[MEAM (force field)] L10 NiCu (P4/mmm), +1% uniaxial strain along [110]: energy relative to the unstrained cell = 0.387 meV/atom, uniaxial stress, positive in tension = 1.104 GPa
[PET-OMat-S (machine-learned potential)] rhombohedral MgZnSe₂ (R3̄m, no. 166), +1% uniaxial strain along [0001]: energy relative to the unstrained cell = 0.542 meV/atom, uniaxial stress, positive in tension = 0.862 GPa
[LDA] trigonal AuCu₂ (P3̄m1, no. 164), -2% uniaxial strain along [0001] (remark: doubtful): energy relative to the unstrained cell = 3.560 meV/atom
[PET-MAD-S 1.6+D3(BJ) (machine-learned potential)] CdHgBr4 (P-4m2), +1.5% biaxial strain in the (001) plane, other dimensions held: energy relative to the unstrained cell = 1.779 meV/atom, mean in-plane stress, positive in tension = 0.559 GPa
[PBEsol] NbTiV2Si4 (Pmmm), -2% biaxial strain in the (010) plane (remark: doubtful): energy relative to the unstrained cell = 12.30 meV/atom
[MACE-MPA-0 (machine-learned potential)] zinc-blende GaAs (F-43m), +1.5% uniaxial strain along [110]: energy relative to the unstrained cell = 1.421 meV/atom, uniaxial stress, positive in tension = 1.270 GPa
[PBEsol] orthorhombic MgCd₂ZnSe₄ (Amm2, no. 38), -1.2% uniaxial strain along [100]: energy relative to the unstrained cell = 0.655 meV/atom, uniaxial stress, positive in tension = -0.603 GPa
[GFN1-xTB (tight binding)] tetragonal ZrTi₃O₈ (P4̄m2, no. 115), +1.2% biaxial strain in the (001) plane: energy relative to the unstrained cell = 1.641 meV/atom, mean in-plane stress, positive in tension = 1.989 GPa